Simulation summary

formula & case & theory & remark & min. d(Cl–Mo), adsorbate Cl to surface Mo [Å] & maximum adsorption-induced Si–Cl bond length change [Å] \\
\hline
Si(nPr)Cl3 adsorbed on bare Mo(110) & coverage 0.89 per nm², intact & r2SCAN+rVV10 & at best metastable, as a reacted form is lower in r2SCAN+rVV10 & 2.71 & 0.038 \\